Relaxed structures from a DFT study of Mg on Al's site next to interstitial H in LaAlO3 (R-3c)

They can include metastable forms, forms that only their symmetry keeps from distorting, and reference structures, such as a clean host or a free molecule. Many lattices were held, and may come from another functional. Learned potentials proposed many of the starting structures, and made any amorphous part.

A supercell with the defect (15 Al, 1 H, 16 La, 1 Mg and 48 O atoms, charge -2), relaxed in r2SCAN:
81
Lattice="0 -6.1994 8.7408 -5.3688 3.0997 8.7408 -5.3688 -3.0997 -8.7408" pbc="T T T"
La -5.37 -3.114 -5.465
Al -2.682 -1.549 -4.369
O -5.24 -4.581 -3.39
O -4.132 -2.127 -3.273
O -6.825 -2.398 -3.188
Al -5.352 -3.098 -2.194
O -3.882 -3.803 -1.201
O -6.525 -4.04 -1.131
La -8.056 -1.568 -1.109
La -2.68 -1.563 -1.073
La -5.405 -6.194 -1.048
O -5.468 -1.593 -1.011
Mg -8.029 -4.633 0.039
Al -10.727 0.005 0.016
O -8.161 -2.785 0.851
O -5.181 -7.735 1.031
O -2.591 -3.032 1.006
O -6.747 -5.8 1.068
O -4.115 -5.256 1.089
La -5.37 -3.067 1.073
O -1.453 -0.603 1.089
O -6.798 -0.541 1.118
O -4.129 -0.804 1.189
O -9.534 -0.744 1.243
H -6.903 -3.956 1.916
Al -5.355 -6.232 2.183
Al -2.677 -1.551 2.19
Al -8.068 -1.517 2.178
O -3.899 -6.92 3.194
O -1.235 -2.288 3.181
O -6.612 -2.193 3.223
O -6.586 -7.176 3.316
La -8.063 -4.699 3.307
La -2.698 -4.642 3.269
O -9.3 -2.502 3.271
O -3.927 -2.493 3.277
La -5.36 -0.016 3.273
O -5.422 -4.756 3.397
O -8.163 -0.057 3.393
O -2.772 -0.082 3.379
Al -10.736 -3.101 4.372
Al -5.38 -3.105 4.351
Al -2.681 1.529 4.371
O -7.946 -6.156 5.394
O -2.561 -6.131 5.365
La -8.046 -1.564 5.449
O -5.298 -1.492 5.356
O -4.153 0.962 5.436
La -5.379 -6.187 5.463
O -9.489 -3.927 5.549
O -4.136 -3.94 5.521
O -6.808 -3.71 5.464
O -1.434 -3.694 5.47
La -2.694 -1.554 5.517
O -6.826 0.731 5.57
Al -2.69 -4.663 6.542
Al -5.379 0.001 6.541
Al -8.05 -4.644 6.566
O -3.977 -0.73 7.459
O -9.294 -5.599 7.636
O -3.93 -5.638 7.619
O -6.605 -5.354 7.562
O -1.232 -5.378 7.57
O -8.154 -3.157 7.732
O -2.843 -3.228 7.663
La -5.318 -3.071 7.655
O -6.611 -0.947 7.654
O -5.457 1.496 7.746
Al -5.372 -6.184 8.736
Al -8.049 -1.548 8.741
O -5.259 -4.566 9.72
La -8.059 -4.637 9.824
La -2.689 -4.632 9.812
La -5.309 0.009 9.82
O -6.839 -2.379 9.94
O -4.19 -2.144 9.901
Al -5.379 -3.1 10.935
O -3.92 -3.85 11.933
O -6.6 -4.071 12.017
O -5.496 -1.635 12.15
La -5.361 -3.083 14.211

A supercell with the defect (31 Al, 1 H, 32 La, 1 Mg and 96 O atoms, charge -2), relaxed in PBEsol:
161
Lattice="0 0 -13.1112 0 -12.3987 4.3704 -10.7376 6.1994 4.3704" pbc="T T T"
Al -2.674 -1.536 -10.92
O -1.219 -2.237 -9.928
O -1.203 -7.197 -9.826
O -3.907 -2.521 -9.831
O -6.584 2.112 -9.826
O -0.16 -4.727 -9.728
O -2.824 -0.06 -9.734
Al -2.679 -7.747 -8.737
Al -0.01 -3.102 -8.749
Al -8.05 1.553 -8.735
O -2.539 -6.123 -7.746
O -5.232 -1.489 -7.737
La -2.689 -1.536 -7.658
O -4.158 0.988 -7.654
O -7.893 3.158 -7.737
La -2.687 -10.845 -7.641
O -4.146 -8.306 -7.647
La -0.011 -6.181 -7.649
O -4.15 -3.95 -7.553
O -6.827 -3.674 -7.646
O -1.467 -3.656 -7.645
O -9.524 1.005 -7.642
O -9.532 5.302 -7.607
O -1.479 -8.596 -7.54
O -6.843 0.682 -7.545
O -1.491 0.683 -7.543
Al -0.011 -9.293 -6.575
Al -2.686 -4.647 -6.557
Al -10.734 0.003 -6.55
Al -5.368 -0.001 -6.557
Al -8.06 4.634 -6.569
Al -8.048 -4.653 -6.539
Al -0.009 0 -6.544
O -3.902 -9.982 -5.556
O -6.576 -5.335 -5.553
O -1.22 -5.341 -5.572
O -9.25 -0.675 -5.577
O -3.894 -0.681 -5.561
O -1.235 -10.274 -5.468
La -8.044 -7.75 -5.463
O -3.901 -5.64 -5.471
La -5.369 -3.116 -5.464
O -6.58 -0.989 -5.459
O -1.227 -0.996 -5.47
La -8.041 1.534 -5.464
La -2.673 1.544 -5.464
O -9.291 3.62 -5.492
O -5.506 -7.815 -5.375
La -2.675 -7.758 -5.446
O -0.108 -7.8 -5.353
O -8.189 -3.164 -5.377
O -2.824 -3.169 -5.365
O -5.515 1.483 -5.383
Al -2.681 -10.844 -4.367
Al -5.365 -6.2 -4.367
Al -0.011 -6.165 -4.362
Al -8.055 -1.552 -4.383
Al -2.686 -1.549 -4.374
Al -5.346 3.075 -4.362
O -2.558 -9.231 -3.375
O -10.645 -4.581 -3.415
O -5.21 -4.581 -3.386
O -7.92 0.069 -3.383
O -2.525 0.053 -3.372
O -10.612 4.713 -3.381
La -5.361 -9.28 -3.272
O -6.824 -6.779 -3.289
O -1.482 -6.755 -3.293
La -2.69 -4.638 -3.273
O -9.546 -2.094 -3.325
O -4.157 -2.109 -3.295
La -5.381 0.002 -3.274
La -0.003 0.001 -3.278
O -6.821 2.509 -3.277
La -8.078 4.64 -3.301
O -4.148 -7.072 -3.201
La -8.065 -4.652 -3.212
O -6.842 -2.418 -3.197
O -1.486 -2.395 -3.173
O -9.527 2.231 -3.192
O -4.133 2.15 -3.221
Al -2.685 -7.75 -2.19
Al -5.353 -3.096 -2.189
Al -0.01 -3.09 -2.187
Al -8.053 1.55 -2.186
Al -2.678 1.541 -2.191
O -9.324 -3.811 -1.303
O -6.58 -8.434 -1.151
O -1.223 -8.437 -1.182
O -3.852 -3.763 -1.205
O -6.585 0.869 -1.185
O -3.903 -8.748 -1.107
O -8.26 -6.317 -1.095
La -10.678 -6.169 -1.079
La -0.004 -6.201 -1.075
O -1.208 -4.078 -1.076
O -6.5 -4.048 -1.101
La -8.061 -1.563 -1.125
La -2.681 -1.547 -1.096
O -9.284 0.589 -1.095
O -3.897 0.578 -1.088
La -10.728 3.099 -1.101
La -5.351 3.085 -1.108
O -0.165 -10.928 -0.958
O -2.813 -6.262 -1.009
La -5.399 -6.207 -1.045
O -5.478 -1.578 -1.018
O -0.152 -1.612 -1.016
O -8.19 3.029 -0.999
Al -0.001 -9.296 0
Al -2.682 -4.651 -0.001
Al -5.368 0.022 0.002
Al -0.006 -0.003 -0.011
Al -8.046 4.635 0.009
Mg -8.01 -4.627 0.066
O -8.239 -2.729 0.829
O -6.722 -5.928 1.011
O -2.551 -3.031 1.009
O -5.214 1.636 0.992
O -10.662 1.683 0.959
O -1.455 -9.858 1.106
O -5.071 -7.822 1.095
La -2.665 -7.739 1.092
O -4.127 -5.235 1.088
La -10.676 -3.075 1.078
La -5.338 -3.05 1.074
La -0.016 -3.081 1.095
O -1.464 -0.57 1.085
O -6.812 -0.511 1.122
La -8.081 1.56 1.092
O -9.514 4.082 1.105
O -1.465 -5.508 1.194
O -9.56 -5.225 1.171
O -4.133 -0.813 1.196
O -6.846 3.77 1.201
O -9.569 -0.652 1.288
H -6.963 -4.032 1.763
Al -5.345 -6.252 2.185
Al -8.079 -1.497 2.179
Al -5.369 3.1 2.184
O -1.219 -11.549 3.168
O -9.287 -6.919 3.218
O -3.871 -6.877 3.205
O -6.599 -2.202 3.196
O -9.269 2.411 3.181
O -6.562 -7.206 3.327
La -8.065 -4.687 3.322
La -2.7 -4.658 3.273
O -9.291 -2.512 3.286
La -5.372 -0.007 3.277
O -2.822 -9.365 3.366
O -5.467 -4.752 3.391
O -8.18 -0.058 3.408
Al -5.377 -3.105 4.355
O -7.903 -6.16 5.409
O -10.595 -1.48 5.376
La -8.052 -1.547 5.446
La -5.367 -6.192 5.456
O -9.513 -3.958 5.56
O -9.278 -5.633 7.644
La -10.722 -3.118 7.644

A supercell with the defect (31 Al, 1 H, 32 La, 1 Mg and 96 O atoms, charge -2), relaxed in RPBE:
161
Lattice="0 0 -13.1112 0 -12.3987 4.3704 -10.7376 6.1994 4.3704" pbc="T T T"
La -2.686 1.552 -12.012
Al -2.675 -1.537 -10.92
O -1.226 -2.242 -9.923
O -1.208 -7.188 -9.825
O -3.912 -2.511 -9.83
O -6.59 2.121 -9.827
O -0.15 -4.724 -9.733
O -2.814 -0.058 -9.739
Al -2.679 -7.748 -8.737
Al -0.009 -3.102 -8.749
Al -8.051 1.553 -8.735
O -2.548 -6.128 -7.741
O -5.238 -1.492 -7.731
La -2.688 -1.538 -7.658
O -4.152 0.978 -7.654
O -7.901 3.155 -7.733
O -4.141 -8.317 -7.647
La -0.009 -6.183 -7.649
O -4.143 -3.945 -7.555
O -6.82 -3.683 -7.645
O -1.461 -3.667 -7.646
O -9.519 0.996 -7.642
O -9.525 5.308 -7.61
O -1.473 -8.591 -7.544
O -6.836 0.687 -7.55
O -1.483 0.69 -7.548
Al -0.01 -9.293 -6.574
Al -2.686 -4.647 -6.557
Al -10.734 0.003 -6.551
Al -5.368 -0.001 -6.557
Al -8.06 4.635 -6.568
Al -8.048 -4.652 -6.541
Al -0.008 0.001 -6.544
O -3.909 -9.989 -5.552
O -1.227 -5.347 -5.567
O -9.257 -0.681 -5.573
O -3.901 -0.686 -5.556
O -1.241 -10.265 -5.467
La -8.045 -7.748 -5.462
O -3.907 -5.63 -5.469
O -6.583 -5.341 -5.549
La -5.37 -3.114 -5.464
O -6.585 -0.979 -5.459
O -1.231 -0.986 -5.47
La -8.043 1.536 -5.464
O -9.295 3.631 -5.491
O -5.497 -7.812 -5.379
La -2.676 -7.757 -5.448
O -0.102 -7.798 -5.357
O -8.18 -3.161 -5.38
O -2.815 -3.165 -5.37
O -5.507 1.486 -5.388
Al -2.682 -10.845 -4.368
Al -5.366 -6.199 -4.367
Al -0.011 -6.167 -4.363
Al -8.055 -1.552 -4.382
Al -2.686 -1.549 -4.373
Al -5.347 3.076 -4.362
O -2.565 -9.234 -3.371
O -10.653 -4.584 -3.409
O -5.22 -4.584 -3.381
O -7.929 0.066 -3.379
O -2.533 0.051 -3.368
O -10.62 4.709 -3.376
La -5.361 -9.283 -3.272
O -6.819 -6.788 -3.29
O -1.477 -6.765 -3.292
La -2.69 -4.64 -3.273
O -9.541 -2.103 -3.324
O -4.152 -2.118 -3.294
La -5.38 0.001 -3.275
La 0 0.001 -3.278
O -6.816 2.501 -3.278
La -8.075 4.642 -3.299
O -4.143 -7.064 -3.202
La -8.063 -4.652 -3.214
O -6.836 -2.411 -3.2
O -1.479 -2.39 -3.178
O -9.521 2.237 -3.196
O -4.128 2.159 -3.223
Al -2.685 -7.75 -2.19
Al -5.354 -3.096 -2.188
Al -0.009 -3.09 -2.187
Al -8.053 1.55 -2.186
Al -2.678 1.541 -2.191
O -9.329 -3.815 -1.297
O -1.229 -8.443 -1.18
O -3.859 -3.771 -1.202
O -6.592 0.862 -1.181
La -2.674 -10.853 -1.094
O -3.908 -8.738 -1.106
O -6.585 -8.439 -1.149
O -8.25 -6.313 -1.096
La -10.681 -6.168 -1.079
La -0.006 -6.199 -1.077
O -1.213 -4.069 -1.076
O -6.506 -4.041 -1.101
La -8.062 -1.562 -1.12
La -2.683 -1.547 -1.095
O -9.289 0.598 -1.095
O -3.903 0.587 -1.088
La -10.729 3.101 -1.1
La -5.354 3.086 -1.106
O -0.158 -10.923 -0.964
O -2.805 -6.259 -1.012
La -5.397 -6.204 -1.049
O -5.472 -1.576 -1.022
O -0.143 -1.608 -1.02
O -8.181 3.033 -1.003
Al 0 -9.296 -0.001
Al -2.683 -4.651 -0.001
Al -5.368 0.019 0.002
Al -0.005 -0.003 -0.011
Al -8.046 4.637 0.009
Mg -8.011 -4.627 0.066
O -8.233 -2.739 0.838
O -6.725 -5.911 1.021
O -2.557 -3.035 1.014
O -5.225 1.632 0.997
O -10.668 1.677 0.966
O -1.45 -9.867 1.105
O -5.084 -7.82 1.093
La -2.667 -7.741 1.092
O -4.123 -5.244 1.087
La -10.682 -3.08 1.079
La -5.347 -3.056 1.078
La -0.015 -3.083 1.095
O -1.458 -0.579 1.086
O -6.808 -0.523 1.12
La -8.078 1.559 1.092
O -9.509 4.073 1.103
O -1.46 -5.503 1.191
O -9.556 -5.234 1.168
O -4.128 -0.811 1.191
O -6.839 3.777 1.197
O -9.562 -0.654 1.279
H -6.954 -4.025 1.777
Al -5.344 -6.25 2.185
Al -8.079 -1.499 2.18
Al -5.369 3.1 2.184
O -1.226 -11.554 3.173
O -9.291 -6.923 3.218
O -3.876 -6.883 3.207
O -6.605 -2.205 3.203
O -9.276 2.407 3.185
O -6.566 -7.197 3.326
La -8.058 -4.684 3.311
La -2.7 -4.656 3.273
O -9.296 -2.504 3.285
La -5.371 -0.006 3.277
O -2.814 -9.363 3.363
O -5.456 -4.748 3.387
O -8.174 -0.054 3.403
Al -5.376 -3.105 4.357
O -7.913 -6.161 5.411
O -10.603 -1.482 5.379
La -8.051 -1.55 5.446
La -5.367 -6.194 5.457
O -9.508 -3.951 5.557
O -9.283 -5.622 7.645
La -10.723 -3.116 7.644
